Computed values

According to ωB97X-D3(BJ), the reactant complex of the gas-phase ligand exchange WH(CH3)5 + BH3 → WH2(CH3)4 + BH2CH3 (singlet) has a W-C internuclear distance for the bond broken in going from reactants to products of 2.18 Å, a bond order (Mayer) of the W–C bond broken on going from reactants to products of 1.10, a B-H internuclear distance for the bond broken in going from reactants to products of 1.30 Å, a bond order (Mayer) of the B–H bond broken on going from reactants to products of 0.51, a d(W–H) for the bond formed by the reaction of 1.91 Å and a W-H Mayer bond order (bond formed by the reaction) of 0.40.